DFT results

V2Au3Zn in P4/mmm
functional: LDA
D(E) averaged from about 0.4 eV below to about 0.4 eV above EF: 0.967 states/eV per atom
largest atomic spin magnetic moment: 1.481 Bohr magnetons

Ca6SO2I6 in P-31m
functional: rVV10
calculated Eg^dir: 2.491 eV